Calculated properties

Formula	Space group	System	Theory	Remark	Result	observed
BaTiO3	Amm2	-	LDA	-	E − E(P4mm) -0.39 meV per atom	-
In3Ga5Te3Se5	No. 156	-	PBE+D3(BJ)	-	formation energy per atom -0.4 eV atom⁻¹	-
Nb2AuCuSi4	No. 115	on the lattice of Zr2AuCuSi4	PBEsol	-	electronic density of states near the Fermi level (within about 0.2 eV) 0.226 states/eV per atom	-
MoNb4N5	Immm	-	PBEsol	-	ρ_calc 8.590 g/cm3; mean nearest-neighbor separation 2.160 Å; length of lattice vector a 3.042 Å; b-axis length 4.351 Å; lattice constant c 15.71 Å; average nearest-neighbor distance at the 6-coordinate Mo site 2.204 Å	-
BeGa2O4	P21/m	+1.2% biaxial strain in the (001) plane	PBE	-	length of lattice vector a 7.932 Å; b-axis length 3.077 Å; lattice constant c 7.797 Å; ρ_calc 4.282 g/cm3; mean nearest-neighbor separation 1.754 Å; smallest first-neighbour distance of gallium 1.827 Å	-
Zr2SSe3	P-3m1	on the lattice of Mo2SSe3	PBE+D3(BJ)	-	electronic density of states near the Fermi level (within about 0.4 eV) 0.731 states/eV per atom	-
Hf3Nb2O10	I4/mmm	+2.4% biaxial strain in the (001) plane	PBEsol	doubtful: the average over energy may be far from the value at the Fermi level itself, and can even change the other way	electronic density of states near the Fermi level (within about 0.4 eV) 0.500 states/eV per atom	-
MoReTe4	-	free-standing 2D crystal, +1.6% uniaxial strain along a shortest lattice vector	PBEsol	-	vacuum work function 4.4 eV	-
Zr2TaNb2N5	No. 160	-	PET-MAD-S 1.6 (machine-learned potential)	-	mean atomic volume 11 Å^3/atom	-
Ba2ZrTiO6	No. 25	at 6 GPa	MACE-MPA-0 (machine-learned potential)	-	mean atomic volume 14 Å^3/atom	-
CsOs2O6	No. 227	-	PBE	-	electronic density of states near the Fermi level (within about 0.4 eV) 0.603 states/eV per atom	-
PdFe2	No. 69	on the lattice of MnFe2	PBE	-	electronic density of states near the Fermi level (within about 0.2 eV) 0.958 states/eV per atom; mean Fermi velocity ⟨vF⟩ 3.796 10⁵ m/s; spin polarisation in the vicinity of the Fermi level 3.24 %; maximum site-projected spin moment 2.375 μB	-
face-centered cubic Cd	-	-	PBEsol	-	electronic density of states near the Fermi level (within about 0.2 eV) 0.357 states/eV per atom; elastic stiffness coefficient c11 86.03 GPa; elastic stiffness coefficient c12 46.49 GPa; elastic stiffness coefficient c44 -0.84 GPa	-
Zn3InAlO6	No. 160	+1.5% uniaxial strain along [11-20], other dimensions held	PBE	-	conduction-band effective mass 0.22 m_0	-
HfZr4O10	No. 166	-	r2SCAN	-	length of lattice vector a 3.594 Å; lattice constant c 44.02 Å; ρ_calc 7.114 g/cm3; mean nearest-neighbor separation 2.197 Å; smallest first-neighbour distance of zirconium 2.202 Å; longest Zr–neighbour distance in the first coordination sphere 2.208 Å	-
Ni2MnIn	No. 131	-	PBE	-	calculated energy band gap 0.0 eV	-
Ca2MgH4As2O10	P-1	-	MACE-MPA-0 (machine-learned potential)	-	formation energy per atom -2.0 eV atom⁻¹	-
CuSbPCl	P3m1	-	LDA	-	mean atomic volume 20 Å^3/atom	-
AgGaOTe	No. 160	at 2 GPa	rSCAN	-	electronic density of states near the Fermi level (within about 0.2 eV) 0.312 states/eV per atom	-
Mn2ZrTiO6	No. 146	+1.5% biaxial strain in the (0001) plane, other dimensions held	revPBE	doubtful: it includes the strain energy of another functional's geometry	ΔE vs. the undeformed cell -31.11 meV per atom	-
Pt2NCl	P-4m2	+1.6% biaxial strain in the (001) plane	PET-OMat-S (machine-learned potential)	-	softest optical mode frequency at q = 0 (negative if unstable) 99.64 cm^-1	-
BaHg2Si2Se7	No. 7	+1% biaxial strain in the (001) plane	PBE	-	conduction-band effective mass 0.32 m_0	-
KLiS2	No. 156	-	PBE	-	hole effective mass (harmonic mean over directions) 1.184 m_0	-
GaAl2BAs4	Cm	+1.6% uniaxial strain along [100]	r2SCAN	-	longest As–neighbour distance in the first coordination sphere 2.508 Å; ⟨ε⊥⟩ -0.374 %	-
W3MoIr2Cu2	No. 6	+3% biaxial strain in the (010) plane	SevenNet-l3i5 (machine-learned potential)	-	ΔE vs. the undeformed cell 30.33 meV per atom; average in-plane normal stress (+ tensile, − compressive) 10.10 GPa	-
SnYSbS4	No. 119	-	PET-OMAD-S (machine-learned potential)	-	formation energy per atom -0.9 eV atom⁻¹	-
zinc blende BeO	-	+1.6% biaxial strain in the (111) plane, other dimensions held	Tersoff (force field)	-	ΔE vs. the undeformed cell 6.433 meV per atom; average in-plane normal stress (+ tensile, − compressive) 8.406 GPa	-
zinc-blende ZnS	F-43m	-	HSE06@PBE	-	calculated energy band gap 3.4 eV	band gap = 3.6 eV (sphalerite, at Γ)
Co2Cu	No. 164	-	PBE	without LO-TO splitting	maximum zone-center phonon frequency (no LO-TO splitting) 282 cm^-1	-
Li2CuMn3O8	R-3m	-	PBE+U	-	mean atomic volume 10 Å^3/atom	-
Sr2LaNbO6	No. 123	-	LDA	-	mean atomic volume 15 Å^3/atom	-
PtNiGe2	Pmc21	-2.4% biaxial strain in the (001) plane, other dimensions held	WC	-	electronic density of states near the Fermi level (within about 0.2 eV) 0.273 states/eV per atom	-